Computed values

Task: estimate the DD-PBE0 result for Ga2 In1 P3 (space group P3m1) ((0001)-plane biaxial strain: +1.6%, cell clamped out of plane).
Answer: calculated band gap 1.30 eV

Task: estimate the GGA-PBEsol result for Al1 In2 N5 Sc2 (space group R3m) (at the lattice parameters of Sc₂Ga₂AlN₅).
Answer: calculated band gap 1.78 eV

Q: What does MVS give for Cl6 Lu1 Na3 (space group R3)?
A: The calculated band gap is 6.75 eV.

Task: estimate the HSE06+D3(BJ) result for PS2 (space group P21).
Answer: calculated band gap 2.22 eV

Q: What does HSE06 hybrid DFT give for Al1 B1 Ga1 P3 (space group P3m1) (pressure: 8 GPa)?
A: The calculated band gap is 1.42 eV.

Task: estimate the r2SCAN meta-GGA result for V3 W5 (space group Im-3m) ((110)-plane biaxial strain: +1.5%, cell clamped out of plane).
Answer: calculated band gap 0.00 eV

Q: What does DFT-LDA give for Ti2V2CN (space group Imm2)?
A: The calculated band gap is 0.00 eV.

Q: What does HSE06 hybrid DFT give for lithium metatitanate (Li₂TiO₃) (space group Cmmm)?
A: The calculated band gap is 3.72 eV.

Q: What does r2SCAN meta-GGA give for zinc-blende cadmium(II) sulfide (+4.5% [110]/[001] shear strain)?
A: The calculated band gap is 1.43 eV.
Experimentally, unstrained CdS (zincblende, F-43m) has a band gap of 2.4 eV (300 K, direct).

Q: What does DSH give for As1 Ba4 Br1 Se2 (space group P2/m)?
A: The calculated band gap is 1.57 eV.

Q: What does GGA-PBEsol give for Br1 Ca1 I2 K1 (space group P1) ((001)-plane biaxial strain: +2%)?
A: The calculated band gap is 3.99 eV.

Task: estimate the LDA+SOC result for Ca1 Pb2 Sn1 Te4 (space group P4/mmm).
Answer: calculated band gap 0.00 eV